Simulation summary

L12 Al3Zr (space group Pm-3m, cubic) / LAK (remark: not checked against measurements) / product of bulk resistivity and electron mean free path, ρ₀λ, for constant mean free path 9.78 ×10⁻¹⁶ Ω m²